MACE-MPA-0 (machine-learned potential) run on Ca8Pd3Au (space group P422) finished: compression modulus = 33 GPa
DFT (PBEsol) run on PdIrLa2 (space group #38) finished: compression modulus = 90 GPa